Simulation summary

r2SCAN predicts that BeCd2ZnS4 (R3m) (-1.2% uniaxial strain along [11-20]) has a lowest optical phonon at the zone centre (negative if imaginary) of 31.47 cm⁻¹, a mean electronic relative permittivity of 5.398 and a long-wavelength refractive index (mean over directions) of 2.323.
r2SCAN predicts that magnesium cadmium zinc telluride (MgCdZn<sub>3</sub>Te<sub>5</sub>) (Imm2, No. 44) has a lowest optical phonon at the zone centre (negative if imaginary) of 32.63 cm⁻¹, a mean lattice thermal conductivity at 300 K of 6.146 W/(m K) and a mean lattice thermal conductivity at 300 K with a single isotope of each element of 6.326 W/(m K).
r2SCAN predicts that Na<sub>4</sub>Au<sub>2</sub>PAs (Amm2, No. 38) has a lowest optical phonon at the zone centre (negative if imaginary) of 47.57 cm⁻¹.
r2SCAN gives RbAgNa2SeS (Imm2) a lowest optical phonon at the zone centre (negative if imaginary) of -68.51 cm⁻¹.
r2SCAN gives Ra<sub>2</sub>YSbO<sub>6</sub> (Immm, No. 71) (constrained to the Ra<sub>2</sub>YBiO<sub>6</sub> lattice) a lowest optical phonon at the zone centre (negative if imaginary) of 79.55 cm⁻¹, a mean electronic relative permittivity of 4.040 and a long-wavelength refractive index (mean over directions) of 2.010.
PET-MAD-S 1.6+D3(BJ) (machine-learned potential) gives rubidium zirconium chloride (Rb<sub>2</sub>ZrCl<sub>6</sub>) (R-3, No. 148) a lowest optical phonon at the zone centre (negative if imaginary) of 16.42 cm⁻¹.
r2SCAN predicts that CsNiH (Cmcm) has a lowest optical phonon at the zone centre (negative if imaginary) of 39.37 cm⁻¹.
HSE06 predicts that calcium vanadium oxide (Ca<sub>5</sub>VO<sub>6</sub>) (C2/m, No. 12) (-2% uniaxial strain parallel to [010]) (remark: not the ground state) has a lowest optical phonon at the zone centre (negative if imaginary) of 183.8 cm⁻¹.
MACE-MPA-0 (machine-learned potential) gives Cs2SnS2O8 (R-3m) a lowest optical phonon at the zone centre (negative if imaginary) of -34.05 cm⁻¹.
PET-OMat-S (machine-learned potential) gives copper cadmium aluminum selenide (CuCd<sub>2</sub>AlSe<sub>4</sub>) (I-42m, No. 121) a lowest optical phonon at the zone centre (negative if imaginary) of 49.24 cm⁻¹, a mean lattice thermal conductivity at 300 K of 3.069 W/(m K), a lattice thermal conductivity across the c axis at 300 K of 3.082 W/(m K), a lattice thermal conductivity along the c axis at 300 K of 3.042 W/(m K) and a mean lattice thermal conductivity at 300 K with a single isotope of each element of 3.092 W/(m K).
LDA predicts that zinc thallium selenide (ZnTl<sub>2</sub>Se<sub>4</sub>) (I-42m, No. 121) has a lowest optical phonon at the zone centre (negative if imaginary) of 49.38 cm⁻¹.
HSE06 gives In<sub>2</sub>Al<sub>2</sub>PAs<sub>3</sub> (R3m, No. 160) (+2.25% [1-100]/[11-20] shear strain) a lowest optical phonon at the zone centre (negative if imaginary) of 46.01 cm⁻¹.